Task: estimate the DFT-PBE result for an isolated sheet of ordered MoSe0.5S1.5 (remark: doubtful).
Answer: electron affinity 3.97 eV

Q: What does DFT-PBEsol give for an isolated sheet of MoSe2 (keeping the MoS2 lattice)?
A: The electron affinity is 3.84 eV.